Simulation summary

hexagonal vanadium ditelluride (P63mc)
functional: TPSS
magnetization M: 0.40 μB/atom

Fe3Co2Ni (C2/m), at 9 GPa
functional: AM05
magnetization M: 1.71 μB/atom